Simulation summary

According to r2SCAN meta-GGA, anorpiment (As2S3) has a high-frequency dielectric constant of 6.10. As measured, As2S3 (P21/c) has an electronic permittivity of 7.5.